First-principles data

With r2SCAN+rVV10, we obtain for Pm-3m ScPd3(100) on P63/mmc MnTe(10-12) (remark: this method failed a lab check: work of separation) a work of separation of 2.19 J/m².